Calculated properties

| crystal | system | method | remark | gas-phase mole fraction at the 1 Torr saturation temperature |
|---|---|---|---|---|
| gaseous CuC14F21H12O8P2 in the saturated vapor over solid Cu2(C6H6F9O3P)4(O2CCF3)2 (C6H6F9O3P has SMILES FC(F)(F)COP(OCC(F)(F)F)OCC(F)(F)F) | molecular crystal, space group P21/c, 2 formula units per primitive cell, an ordered model of a disordered crystal | r²SCAN+rVV10//rev-vdW-DF2 | the same calculation in rev-vdW-DF2 missed its lab check on differences between like compounds; melting and decomposition are ignored; a very soft mode may overstate the entropy and pressure | 1 |